compound & space group & system & theory & remark & result \\
\hline
cubic Ir2ZnGa & Fm-3m & Cd substitutional on Ga (Cd_{Ga}), 1/8 substitution & r2SCAN meta-GGA & - & DOS within ~0.4 eV of E_F 0.311 states/eV per atom \\
NiSi & Pmmn & - & optB88-vdW & - & DOS within ~0.4 eV of E_F 0.286 states/eV per atom \\
Rh4Sn3Sb & Pm & neutral Sn interstitial, 32-atom cell & vdW-DF-C09 & doubtful: a label or description may not fit the structure that was computed & DOS within ~0.4 eV of E_F 0.429 states/eV per atom \\
rhombohedral Hf2MnCo3 & R-3m & Ir substitutional on Co (Ir_{Co}), 1/12 substitution & HSE06 hybrid DFT & - & DOS within ~0.4 eV of E_F 0.397 states/eV per atom; spin polarization P close to the Fermi level -2.63 %; net magnetic moment of the simulation cell (spin only) 24.57 μB; maximum spin magnetic moment on a single atom 3.495 μB \\
cubic terbium hexaboride & Pm-3m & - & HISS & doubtful: the cells may be in different spin or electronic states, so their differences needn't come from the stated change & DOS within ~0.4 eV of E_F 0.576 states/eV per atom; spin polarization P close to the Fermi level -84.46 %; maximum spin magnetic moment on a single atom 5.790 μB \\
orthorhombic BaCo2Ga3 & Cmcm & - & HSE06 hybrid DFT & - & DOS within ~0.4 eV of E_F 0.450 states/eV per atom \\
tetragonal ZrTiIr2Co2Zn2 & P-4m2 & Ta substitutional on Ti (Ta_{Ti}), 1/4 substitution & DFT-LDA & doubtful: the average over energy may be far from the value at the Fermi level itself, and can even change the other way & DOS within ~0.4 eV of E_F 0.481 states/eV per atom \\
monoclinic Sc6As2PSb3 & C2/m & - & DFT (PBEsol) & - & DOS within ~0.4 eV of E_F 0.249 states/eV per atom; VRH shear modulus G 45.72 GPa; Young's modulus (Voigt–Reuss–Hill average) 116.0 GPa; highest Γ-point phonon frequency of the simulation cell 294.4 1/cm; formation energy referenced to the R-3m phases of Sc2AsSb and Sc2PSb 2.032 meV atom⁻¹; ν_H 0.269 \\
FeSi & Pm-3m & V substituting for Si, 1 in 16 & r2SCAN meta-GGA & doubtful: the average over energy may be far from the value at the Fermi level itself, and can even change the other way & DOS within ~0.4 eV of E_F 0.686 states/eV per atom \\
Cr3Co & Pm-3n & - & r²SCAN-L & - & DOS within ~0.4 eV of E_F 1.137 states/eV per atom; spin polarization P close to the Fermi level -0.68 %; maximum spin magnetic moment on a single atom 1.090 μB \\
alpha-molybdenum diboride & P6/mmm & Se substitutional on B (Se_{B}), doped with 12.5% selenium & SCAN & - & DOS within ~0.4 eV of E_F 0.272 states/eV per atom \\
hexagonal Nb2CuAl3 & P63/mmc & - & revTPSS & - & DOS within ~0.4 eV of E_F 0.361 states/eV per atom \\
tetragonal CeRu2Ge2 & I4/mmm & neutral Ge-on-Ru antisite (Ge_{Ru}), supercell size: 25 atoms & DFT (PBEsol) & - & DOS within ~0.4 eV of E_F 1.692 states/eV per atom; spin polarization P close to the Fermi level 27.30 %; net magnetic moment of the simulation cell (spin only) 1.952 μB; maximum spin magnetic moment on a single atom 0.373 μB \\
AgAuSn & F-43m & neutral Sn interstitial, 24-atom cell & mBEEF & - & DOS within ~0.4 eV of E_F 0.334 states/eV per atom \\
cubic Y4Bi3 & I-43d & neutral Y-on-Bi antisite (Y_{Bi}), supercell size: 28 atoms & HSE06 hybrid DFT & - & DOS within ~0.4 eV of E_F 0.789 states/eV per atom \\
orthorhombic Mg2PtPd & Cmmm & - & r2SCAN meta-GGA & - & DOS within ~0.4 eV of E_F 0.229 states/eV per atom \\